DFT results

When beta-hafnium tetrafluoride is calculated with G0W0 with the Bethe-Salpeter equation (from r²SCAN) (remark: estimated for the indirect exciton, with the direct one at 8.22 eV), the computed optical bandgap at the G0W0/BSE level is 8.11 eV.
We ran G0W0 with the Bethe-Salpeter equation (from r²SCAN) on (C6H13N2)(H2AsO4)·H2O in P-1 and found that its computed optical bandgap at the G0W0/BSE level is 6.26 eV, its lowest G₀W₀-BSE excitation energy at Q = 0 is 6.30 eV and its computed exciton binding energy Eb accounted for in the optical band gap is 1.18 eV.
When potassium chloride (KCl) is calculated with G0W0 with the Bethe-Salpeter equation (from r²SCAN), the computed optical bandgap at the G0W0/BSE level is 7.38 eV, the lowest G₀W₀-BSE excitation energy at Q = 0 is 7.38 eV and the computed exciton binding energy Eb accounted for in the optical band gap is 1.13 eV. In the lab, it shows a band gap of 8.4 eV (direct).
We ran G0W0 with the Bethe-Salpeter equation (from r²SCAN) on tritin octafluoride (Sn3F8) in P2_1/c (remark: estimated for the indirect exciton, with the direct one at 5.47 eV) and found that its computed optical bandgap at the G0W0/BSE level is 5.28 eV.